Simulation summary

According to r²SCAN, tetragonal Mn₄Cu₃Ga [P4/mmm, No. 123] has a formation energy per atom of -0.1 eV/atom.
At the r2SCAN+rVV10 level, MgScN [P4/nmm] shows a formation energy per atom of -1.4 eV/atom.
According to r²SCAN, orthorhombic ZnAl₂SiO₆ [Cmce, No. 64] has a formation energy per atom of -2.9 eV/atom.
At the r2SCANh level, monoclinic Cs₃NaGa₄Te₆ [C2/m, No. 12] shows a formation energy per atom of -0.9 eV/atom.
According to r2SCAN+rVV10, triclinic Cs₄Er₂InGaBr₁₂ [P1̄, No. 2] has a formation energy per atom of -1.8 eV/atom.
At the r²SCAN level, monoclinic Hg₃IrO₆ [C2/c, No. 15] shows a formation energy per atom of -0.4 eV/atom.
According to r2SCAN+U, tetragonal CuFeO₂ [I4₁cd, No. 110] has a formation energy per atom of -1.1 eV/atom. Experimentally, CuFeO2 (R-3m) has a formation enthalpy of -127.3 kcal/mol (single crystal, 298 K).
According to r2SCAN+rVV10, monoclinic TiCoZnSb₂ [Pm, No. 6] has a formation energy per atom of -0.4 eV/atom.